{"compound": "Au3Zn", "space_group": "Pm-3m", "method": "PBEsol+SOC", "D(E) averaged from about 0.2 eV below to about 0.2 eV above E_F [states/eV per atom]": 0.333, "Fermi velocity averaged over the Fermi surface [10⁵ m/s]": 9.322}
{"compound": "K5Ba2Sb3", "system": "(100)-cut slab, about 9 Å thick (on the ordered crystal's own axes), with Rb for the outermost K", "method": "r²SCAN", "D(E) averaged from about 0.2 eV below to about 0.2 eV above E_F [states/eV per atom]": 0.220}
{"compound": "CrMnTe2", "space_group": "P-3m1", "system": "(10-10) surface, 10.6 Å film", "method": "GGA-PBE", "D(E) averaged from about 0.2 eV below to about 0.2 eV above E_F [states/eV per atom]": 0.551, "spin polarization around the Fermi energy [%]": -3.94, "largest atomic spin magnetic moment [μ_B]": 4.125}
{"compound": "AgCuSn", "space_group": "I4/mmm", "method": "DFT-LDA", "D(E) averaged from about 0.2 eV below to about 0.2 eV above E_F [states/eV per atom]": 0.321}
{"compound": "Ru", "space_group": "Fm-3m", "method": "GGA-PBE", "D(E) averaged from about 0.2 eV below to about 0.2 eV above E_F [states/eV per atom]": 1.114, "Fermi velocity averaged over the Fermi surface [10⁵ m/s]": 6.649}
{"compound": "cubic Nb4AlTe8", "space_group": "F-43m, no. 216", "system": "(001) facet, 11.2 Å film", "method": "revPBE", "D(E) averaged from about 0.2 eV below to about 0.2 eV above E_F [states/eV per atom]": 0.478}
{"compound": "orthorhombic Ta2TiC3", "space_group": "Immm, no. 71", "system": "(001) facet, 18.8 Å film", "method": "DFT-LDA", "D(E) averaged from about 0.2 eV below to about 0.2 eV above E_F [states/eV per atom]": 0.346}
{"compound": "L12 Pt3Zn", "space_group": "Pm-3m", "system": "(111) surface, 6.7 Å film", "method": "r²SCAN", "D(E) averaged from about 0.2 eV below to about 0.2 eV above E_F [states/eV per atom]": 0.907}